First-principles data

| Compound | Case | Method | Remark | Result |
|---|---|---|---|---|
| Si2H6* dissociation to 2 SiH3* on the Mo(110) surface covered with 2.9 (CH3)3CN per nm² | periodic surface cell of 1.75 square nanometres | RPBE//rev-vdW-DF2 | not checked against measurements; it may split as it lands; an adsorbed state may be short-lived | energy of reaction with all species adsorbed separately -2.47 eV |
| reaction Ni(CH3CH(CH3)NC(CH3)NC(CH3)CH3)* → Ni* + CH3CH(CH3)NC(CH3)NC(CH3)CH3* on Ni-terminated δ-Ni2Si(100) (axes b < a < c) | - | r2SCAN+rVV10//rev-vdW-DF2 | this method puts whole depositions too far uphill | energy of reaction with all species adsorbed separately 0.21 eV |
| the reaction CHNH* → CH* + NH* on Si-terminated IrSi(011) (axes b < a < c) | - | optB88-vdW//rev-vdW-DF2 | not checked against measurements | energy of reaction with all species adsorbed separately 1.54 eV |
| Mo native oxide, modeled as a-MoO3 with 4.1 OH/nm² | reaction O-H* + MoOCl4 → O-MoOCl3* + HCl, 1.46 nm² periodic slab model | rev-vdW-DF2//r2SCAN+rVV10 | not checked against measurements; one patch of a glass that a learned potential made | energy of the separated products relative to the separated reactants -0.04 eV |
| H transfer to the surface, AlH2(N(CH3)2)* → AlH(N(CH3)2)* + H*, on Al/Co-terminated CoAl(110) | - | r2SCAN+rVV10//rev-vdW-DF2 | this method puts whole depositions too far uphill; the slab's lower magnetic state isn't used | energy of reaction with all species adsorbed separately -0.15 eV |
| Ru(CH3)(CO)2(a) → Ru(CH3)(CO)(a) + CO(a) on the ruthenium (0001) surface | - | rev-vdW-DF2 | this method puts whole depositions too far uphill | energy of reaction with all species adsorbed separately -0.21 eV |
| H elimination from cyclo[CH2CH2CHCHCH]* on Cu(111) to give CpH* + H* | - | rev-vdW-DF2 | not checked against measurements | energy of reaction with all species adsorbed separately 0.10 eV |
| decomposition of H2O* to OH* + H* over silicon-terminated tetragonal MoSi2(112) with preadsorbed oxygen (7.3 atoms/nm²) | periodic surface cell of 1.24 square nanometres | rev-vdW-DF2 | not checked against measurements; the surface itself rearranges; the layer rearranges into a lower form than its reference; the layer has a lower arrangement that the search missed; may include a further rebuilding of the surface | energy of reaction with all species adsorbed separately -1.31 eV |
| the reaction CH3OH* → CH2OH* + H* on Al/Ni-terminated NiAl(110) | - | optB88-vdW//rev-vdW-DF2 | not checked against measurements | energy of reaction with all species adsorbed separately 0.61 eV |
| W (110), bare | reaction BuCHCH2 → C6H11* + H* (by C-H scission; BuCHCH2 = 1-hexene), 1.13 nm² periodic slab model | rev-vdW-DF2//r2SCAN+rVV10 | not checked against measurements | reaction energy with the products still adsorbed, referenced to the separated reactants -2.40 eV |
| loss of one F atom from adsorbed Zn(C2H5)F to the Rh(111) surface, leaving Zn(C2H5)* and F* | - | optB88-vdW//rev-vdW-DF2 | this method puts whole depositions too far uphill | energy of reaction with all species adsorbed separately 0.18 eV |
| a-TiO2 with a surface OH coverage of 4.1 per nm² | reaction [C2H3O2]* + Hf(NMe2)4 → NMe2* + [C2H3O2]Hf(NMe2)3* (Hf(NMe2)4 = tetrakis(dimethylamido)hafnium) at a full inhibitor layer of acetic acid (bound by AcOH + OH* → C2H3O2* + H2O; 4.1 per nm²), less one molecule per cell,, 1.46 nm² periodic slab model | HSE06-D3(BJ)//r2SCAN+rVV10 | not checked against measurements; one patch of a glass that a learned potential made; other bonds change too | reaction energy with the products still adsorbed, referenced to the separated reactants -1.36 eV |
| a-HfO2 with a surface OH coverage of 6.7 per nm² | reaction O-H* + Ru(EtCp)2 → O-Ru(EtCp)* + EtCpH (Ru(EtCp)2 = bis(ethylcyclopentadienyl)ruthenium), 1.19 nm² periodic slab model | optB88-vdW//r2SCAN+rVV10 | not checked against measurements; one patch of a glass that a learned potential made | reaction energy with the products still adsorbed, referenced to the separated reactants -0.37 eV; energy of the separated products relative to the separated reactants 1.08 eV; net reaction energy with reactants and products at infinite separation and the surface annealed 1.01 eV; E_des of the gaseous product 1.45 eV |
| a-Al2O3 with a surface OH coverage of 7.2 per nm² | reaction [C5H7O2]* + HfCl4 → Cl* + [C5H7O2]HfCl3* at a full inhibitor layer of acetylacetone (enol) (bound by Hacac + OH* → C5H7O2* + H2O; 3.6 per nm²), 1.11 nm² periodic slab model | optB88-vdW//r2SCAN+rVV10 | not checked against measurements; a product has no bond to the surface, and might desorb; one patch of a glass that a learned potential made; the slab has a lower form | reaction energy with the products still adsorbed, referenced to the separated reactants -1.96 eV |
| TaF* + NH2* formation from Ta(NH2)F* on the (10-11) plane of ε-TaN with a terminating N layer | - | optB88-vdW//rev-vdW-DF2 | this method puts whole depositions too far uphill | energy of reaction with all species adsorbed separately -0.09 eV |
| SiO2(101) (α-cristobalite, OCH3 coverage 4.9 nm⁻²) | reaction aniline → C6H6N(CH3)* + H* (in which the surface's O-C bond parts, with what it took from the surface in brackets), 1.63 nm² periodic slab model | optB88-vdW//r2SCAN+rVV10 | not checked against measurements; a product has no bond to the surface, and might desorb | reaction energy with the products still adsorbed, referenced to the separated reactants -1.12 eV |
| AlH3I* + TiI3* -> TiHI3* + AlH2I* on Al-terminated Al3Ti (110) | - | rev-vdW-DF2 | this method puts whole depositions too far uphill | energy of reaction with all species adsorbed separately -0.37 eV |
| the reaction SiHF2* → SiHF* + F* on Si-terminated NbSi2(10-12) | - | optB88-vdW//rev-vdW-DF2 | not checked against measurements; the surface itself rearranges | energy of reaction with all species adsorbed separately -0.10 eV |
| Al(N(CH3)2)3* + CuI* → Al(N(CH3)2)3I* + Cu* on the Al-terminated θ-CuAl2(001) surface | - | RPBE//rev-vdW-DF2 | this method puts whole depositions too far uphill; the surface itself rearranges | energy of reaction with all species adsorbed separately 0.56 eV |
| loss of one F atom from adsorbed AlHF to the Ir(111) surface, leaving AlH* and F* | - | r2SCAN+rVV10//rev-vdW-DF2 | this method puts whole depositions too far uphill; a bond is so stretched that an adsorbate may be little more than its pieces | energy of reaction with all species adsorbed separately 2.60 eV |
| Ti(NH3)F2(a) → Ti(NH2)F2(a) + H(a) on TiN(100)-N/Ti | - | rev-vdW-DF2 | this method puts whole depositions too far uphill | energy of reaction with all species adsorbed separately -0.09 eV |
| hydroxylated wurtzite ZnO(0001), with 5.6 bridging OH per nm² | etch step *Zn + *OH + HF(g) → *Zn-F + H2O(g) (HF turning OH into H2O), 1.08 nm² cell | HSE06-D3(BJ)//r2SCAN+rVV10 | not checked against measurements; the polar slab has an unscreened field | net reaction energy including product desorption, relative to the separated reactants -0.40 eV; reaction energy from the separated reactants to the separated products, at the best site found -0.48 eV |
| reaction acac* → CH3C(CH)O* + CH3CO* on Ni/Si-terminated NiSi(111) | acac: acetylacetonate | optB88-vdW//rev-vdW-DF2 | not checked against measurements | energy of reaction with all species adsorbed separately -0.43 eV |
| Si0.5Ge0.5(100)-(2×1), with one Cl on each dimer atom | etch step (*Si)GeCl3 + *Si-Cl → *Si-*Si + GeCl4(g), where the two that stay were already bonded before the step (GeCl4 leaving, with a neighbour's Cl; once the site has reacted with 2 Cl2), at a site where one Ge atom starts bonded to Cl at 2.17, Cl at 2.17, Cl at 2.17, Si at 2.52 Å, 1.22 nm² cell | HSE06-D3(BJ)//r2SCAN+rVV10 with a ωB97M-V cluster correction | r2SCAN+rVV10 missed its lab check on desorption; includes the strain of a crowded layer; one random arrangement of the alloy | reaction energy including product desorption 0.42 eV; desorption energy of the volatile product 0.39 eV |